DFT results

| crystal | space group | theory | remark | transverse speed of sound in a polycrystal [km/s] | elastic Debye temperature [K] |
|---|---|---|---|---|---|
| monoclinic ordered FrCs0.5K1.5Br3 | C2/m | PET-MAD-S 1.6 (machine-learned potential) | - | 1.303 | 122.9 |
| monoclinic SrCa2Cd3O6 | C2/m | MACE-MPA-0+D3(BJ) (machine-learned potential) | - | 3.012 | 415.3 |
| cubic ordered NaCaAs0.25P0.75 | P-43m | PBEsol | - | 3.262 | 365.2 |
| tetragonal ordered Ba0.5Ca0.5InAlTe4 | P422 | MACE-MPA-0 (machine-learned potential) | - | 1.633 | 162.0 |
| cubic PdPt3Al8 | Pm-3m | PBEsol | - | 2.105 | 275.2 |
| orthorhombic HfGeO4 | Cmmm | LDA | - | 3.832 | 576.9 |
| Cs2AuInH6 | Cm | PBEsol | - | 0.929 | 113.1 |
| ScCoC2 | Amm2 | r2SCAN | - | 4.525 | 685.1 |
| monoclinic Cu2HgIn2Se3S2 | Cm | PBEsol | - | 1.889 | 220.7 |
| BaCa2S3 | Immm | PBEsol | - | 2.740 | 304.7 |
| MnZnSi | P4/nmm | PBEsol | not the ground state | 2.920 | 411.8 |
| orthorhombic ordered Mg0.75Cd0.25O | Imm2 | PBEsol | - | 3.297 | 478.5 |
| tetragonal Al3P2As | P-4m2 | PBEsol | - | 3.916 | 468.8 |
| Al2InBNP3 | Cm | MACE-MPA-0 (machine-learned potential) | - | 3.067 | 396.3 |
| Cd2SnS3 | Immm | r2SCAN | - | 2.400 | 286.3 |
| tetragonal ordered Mg0.25Zn0.75ZrRh | I4mm | MACE-MPA-0 (machine-learned potential) | - | 2.498 | 324.0 |
| tetragonal La2Rh4NiPtB2 | I4/mmm | PET-OMat-S (machine-learned potential) | - | 2.320 | 310.9 |
| Y2ScInN4 | Cmmm | PBEsol | - | 4.330 | 604.8 |
| tetragonal VFe4 | I4/mmm | PBEsol | doubtful | 3.505 | 520.2 |
| triclinic Na2TlBiI3Br3 | P1 | PET-OMat-S (machine-learned potential) | - | 0.822 | 80.79 |
| orthorhombic ordered Sr2Zn0.5Cd0.5 | Cmmm | HSE06 | - | 1.733 | 167.2 |
| orthorhombic ordered BaCdZn0.5Hg0.5Cu2 | C222 | HSE06 | - | 1.368 | 160.2 |
| LiAl2TaO6 | Pnnm | PBEsol | - | 4.318 | 667.3 |
| VWAuPt | Pmmm | HSE06 | - | 2.567 | 346.6 |
| monoclinic Cs2RbAuC4N4 | Cc | PBEsol | - | 1.090 | 126.8 |
| orthorhombic Cu2HgSnSe2Te2 | Fmm2 | PBEsol | - | 1.715 | 191.7 |
| orthorhombic Cs4Br2IClF4 | Amm2 | PET-MAD-S 1.6 (machine-learned potential) | - | 1.326 | 140.2 |
| triclinic MgAgGaSe2S | P1 | PBEsol | - | 1.886 | 220.1 |
| tetragonal ordered Sr2.5Ca0.5SnO | I4/mmm | MACE-MPA-0 (machine-learned potential) | - | 2.827 | 310.5 |
| trigonal ordered KSe0.75S0.25 | P3m1 | PET-OMAD-S (machine-learned potential) | - | 1.815 | 189.6 |
| Rb2LiTlI4 | P2/m | LDA | - | 1.258 | 124.5 |
| monoclinic Ba8PdPtP2 | C2/m | HSE06 | - | 1.111 | 101.3 |